Computed values

formula  symmetry  case  theory  As solution energy E_sol [eV]  As dissolution enthalpy under solute-saturated conditions [eV]  ΔV per As atom [Å^3]  heat of solution at saturation minus that from the element [eV]
B20 CoSi  P2₁3, cubic  dilute As solute  r2SCAN  0.64  1.05  3.1  0.42
MnP-type PdGe  -  dilute As solute  r2SCAN  0.17  0.33  1.5  0.15